Simulation summary

r²SCAN+D3(BJ) gives C₆Cl₂As₂S₄ [P2₁/c, no. 14] a density of electronic states g(E) within roughly 0.4 eV on either side of the Fermi level of 0.086 states/eV per atom.
DFT-HSE06 predicts that La2NiP [Pnma] has a density of electronic states g(E) within roughly 0.4 eV on either side of the Fermi level of 0.544 states/eV per atom.